When Cu<sub>2</sub>GeTe<sub>4</sub>Tl (I-42m) is calculated with r2SCAN+rVV10, the magnetic moment per atom is 0.00 μB/atom.
We ran r2SCANh on Ag<sub>7</sub>Ga<sub>8</sub>MoS<sub>12</sub>Te<sub>4</sub> (P1) and found that its magnetic moment per atom is 0.00 μB/atom.
We ran r2SCAN+U+rVV10 on CuGeO3 (P-62m) and found that its magnetic moment per atom is 0.00 μB/atom.
When CuO<sub>6</sub>W<sub>2</sub> (R32) is calculated with r2SCAN meta-GGA, the magnetic moment per atom is 0.00 μB/atom.
We ran r2SCAN meta-GGA on AlF<sub>8</sub>LiMg<sub>2</sub> (P-42<sub>1</sub>m) and found that its magnetic moment per atom is 0.00 μB/atom.
When AlLu<sub>6</sub>O<sub>18</sub>Sc<sub>5</sub> (Cm) is calculated with r2SCAN0, the magnetic moment per atom is 0.00 μB/atom.
We ran r2SCAN+rVV10 on In2Se2S (R3m) and found that its magnetic moment per atom is 0.00 μB/atom.
When La4Sb3Te (Pmmm) is calculated with r2SCAN+rVV10, the magnetic moment per atom is 0.00 μB/atom.